Simulation summary

TASK predicts that C on Si's site near the interface of nitrided SiO2 on the polar faces of 4H-SiC (1.1 Å into the 4H-SiC from interface 2, the C face, (000-1), of 4H-SiC against nitrided SiO2, at a site bonded to 2 C + 2 N) (remark: one site in one model; the same calculation in HSE06 missed its lab check) has a Fermi level above the 4H-SiC VBM at which charge states -1 and -2 have equal formation energy of 2.16 eV.